AM05 run on Ta-V-Mn-Co compound Ta3VMn4Co8 (Pm-3m) finished: mean density of states in a window of roughly ±0.4 eV centred on EF = 0.887 states/eV per atom, spin polarisation of the electronic states near the Fermi level = 7.93 %, largest single-site spin moment (m_max) = 3.254 μB
r2SCAN run on lutetium chromium copper oxide (LuCr4Cu3O12) (Im-3) (remark: doubtful) finished: mean density of states in a window of roughly ±0.4 eV centred on EF = 0.362 states/eV per atom, spin polarisation of the electronic states near the Fermi level = 60.15 %, largest single-site spin moment (m_max) = 1.972 μB
TM run on Pd-Au-Al compound PdAuAl2 (Fm-3m) finished: mean density of states in a window of roughly ±0.4 eV centred on EF = 0.214 states/eV per atom, energy per atom referenced to the P-3m1 structure = -198.7 meV atom⁻¹
HSEsol run on Li-Mg-Ni-Ag compound Li7Mg5Ni4Ag2 (Cm), -0.5% biaxial strain in the (001) plane finished: mean density of states in a window of roughly ±0.4 eV centred on EF = 0.315 states/eV per atom
SOGGA11 run on InAlGa2Cu4Pd4Zr4 (I-42m) finished: mean density of states in a window of roughly ±0.4 eV centred on EF = 0.434 states/eV per atom
LDA run on calcium iron niobium oxide (Ca3FeNb2O9) (P-3m1) (remark: doubtful: the run may have ended in a false, metastable or unconverged electronic or spin state) finished: mean density of states in a window of roughly ±0.4 eV centred on EF = 0.169 states/eV per atom, spin polarisation of the electronic states near the Fermi level = -77.06 %, largest single-site spin moment (m_max) = 3.571 μB
r2SCAN-L run on ZrHf3C2S2 (P-3m1) finished: mean density of states in a window of roughly ±0.4 eV centred on EF = 0.215 states/eV per atom
rev-vdW-DF2 run on 4Ha-TaSe2, +3.6% shear strain between [1-100] and [0001] finished: mean density of states in a window of roughly ±0.4 eV centred on EF = 0.680 states/eV per atom
r2SCAN run on LaMn2Si2N (Cmmm), -0.5% uniaxial strain along [100] finished: mean density of states in a window of roughly ±0.4 eV centred on EF = 0.457 states/eV per atom, largest single-site spin moment (m_max) = 2.650 μB
LDA run on RhSn2 (Pnma), +1.8% shear strain between [001] and [100] finished: mean density of states in a window of roughly ±0.4 eV centred on EF = 0.482 states/eV per atom
vdW-DF2 run on Ti-Fe compound Ti13Fe3 (Amm2) (remark: doubtful: the cells may differ in a second way, such as a distortion that only some of them made, so their differences needn't come from the stated change) finished: mean density of states in a window of roughly ±0.4 eV centred on EF = 1.225 states/eV per atom
r2SCAN run on Ti-Co-Ir-Al compound Ti4CoIr8Al3 (P4/mmm), at 8 GPa finished: mean density of states in a window of roughly ±0.4 eV centred on EF = 0.577 states/eV per atom, spin polarisation of the electronic states near the Fermi level = -14.91 %, largest single-site spin moment (m_max) = 2.211 μB
HSE06 run on RuCo2Ni2Si10 (R3m), at 3 GPa finished: mean density of states in a window of roughly ±0.4 eV centred on EF = 0.207 states/eV per atom
MS-B86bl run on Y-Ru-Pb compound YRu4Pb6 (I-42m) finished: mean density of states in a window of roughly ±0.4 eV centred on EF = 0.700 states/eV per atom
r2SCAN+rVV10 run on Ni-Cu-Sn compound Ni4Cu5Sn3 (P3m1) finished: mean density of states in a window of roughly ±0.4 eV centred on EF = 0.444 states/eV per atom
HSEsol run on Zr2TiV6Mn3 (Immm), +0.5% uniaxial strain along [001] finished: mean density of states in a window of roughly ±0.4 eV centred on EF = 0.741 states/eV per atom
PBEsol run on niobium palladium silicide (NbPdSi) (Pnma), +2.4% biaxial strain in the (010) plane finished: mean density of states in a window of roughly ±0.4 eV centred on EF = 0.555 states/eV per atom, energy relative to the unstrained structure = 11.39 meV atom⁻¹, mean in-plane stress σ∥ (positive = tensile) = 4.776 GPa
BEEF-vdW run on vanadium manganese copper silicide (V10MnCuSi4) (I-42m) finished: mean density of states in a window of roughly ±0.4 eV centred on EF = 0.790 states/eV per atom
r2SCAN run on Ta-Nb-Fe-Pt compound TaNbFe4Pt2 (P4/mmm), no spin finished: mean density of states in a window of roughly ±0.4 eV centred on EF = 1.068 states/eV per atom, energy relative to the ferromagnetically initialized state = 413.5 meV per Fe atom
r2SCAN+SOC run on hafnium zirconium titanium nitride (Hf6ZrTiN2) (P4/mmm), P4/mmm order with 33% unlike pairs finished: mean density of states in a window of roughly ±0.4 eV centred on EF = 0.808 states/eV per atom
SG4 run on SnCdAsP (C2) finished: mean density of states in a window of roughly ±0.4 eV centred on EF = 0.099 states/eV per atom
PBEsol run on niobium molybdenum sulfide (NbMoS4) (P-3m1), on the lattice of NbMoSe4 finished: mean density of states in a window of roughly ±0.4 eV centred on EF = 0.398 states/eV per atom
HSE12s run on Ir-In compound Ir2In5 (C2/c) finished: mean density of states in a window of roughly ±0.4 eV centred on EF = 0.222 states/eV per atom
PBEsol run on Fe-Pd compound Fe2Pd5 (C2/c), -1.6% uniaxial strain along [010] finished: mean density of states in a window of roughly ±0.4 eV centred on EF = 0.853 states/eV per atom, spin polarisation of the electronic states near the Fermi level = -54.39 %, largest single-site spin moment (m_max) = 3.127 μB, energy relative to the unstrained structure = 2.101 meV atom⁻¹, uniaxial stress σ (positive in tension) = -3.127 GPa
HISS run on tungsten oxide (W10O29) (P2/m), +3.6% shear strain between [001] and [010] finished: mean density of states in a window of roughly ±0.4 eV centred on EF = 0.082 states/eV per atom, shear stress τ = 2.467 GPa
PBEsol run on Fe-Co-Ni compound Fe12Co3Ni (Pm-3m) finished: mean density of states in a window of roughly ±0.4 eV centred on EF = 0.829 states/eV per atom, spin polarisation of the electronic states near the Fermi level = -11.66 %, largest single-site spin moment (m_max) = 2.613 μB
PBEsol run on Pt-Cu-Ni compound Pt12CuNi2 (I4/m) finished: mean density of states in a window of roughly ±0.4 eV centred on EF = 1.429 states/eV per atom, spin polarisation of the electronic states near the Fermi level = -8.96 %, largest single-site spin moment (m_max) = 0.399 μB
HSE06 run on Ag2Sb2MnSe6 (C2), C2 order with 67% unlike pairs finished: mean density of states in a window of roughly ±0.4 eV centred on EF = 0.314 states/eV per atom, spin polarisation of the electronic states near the Fermi level = 30.02 %, largest single-site spin moment (m_max) = 4.486 μB
PBEsol run on calcium cobalt oxide (CaCo2O3) (Cmmm) finished: mean density of states in a window of roughly ±0.4 eV centred on EF = 0.836 states/eV per atom, spin polarisation of the electronic states near the Fermi level = -67.58 %, largest single-site spin moment (m_max) = 1.309 μB
HSE06 run on Al2Ga4N3AsP2 (R3), +1.6% biaxial strain in the (0001) plane finished: mean density of states in a window of roughly ±0.4 eV centred on EF = 0.044 states/eV per atom
WC run on Al2PAs (P-3m1) finished: mean density of states in a window of roughly ±0.4 eV centred on EF = 0.195 states/eV per atom
HSE06 run on Sc-Mn-Pd compound Sc5MnPd4 (P4/mmm), spins alternating (100) planes finished: mean density of states in a window of roughly ±0.4 eV centred on EF = 0.533 states/eV per atom